Computed values

Compound & System & Theory & Ga–P distance to the leaving group [Å] \\
\hline
initial intermediate of Ga-P bond oxidation by H$_{2}$O$_{2}$ in the GaP cluster Ga(OH)$_{2}$(H$_{2}$O)-PH$_{2}$ in water & 1 further explicit water, etchant at 1 mol/L, multistep oxidation; at this point: with the bond whole and a new group other than water on the metal & B3LYP-D4/C-PCM & 2.326 \\